Computed values

[B3LYP-D4/C-PCM with no outer waters] [Al(CH₄N₂O)(H₂O)₅]³⁺(aq), octahedral, singlet, ligand bound by 1 carbonyl O; ligand, in any protonation state: urea: bond length from Al to the ligand's carbonyl O = 1.824 Å, shortest Al–OH2 bond length = 1.907 Å, d_max(Al–OH2) = 1.933 Å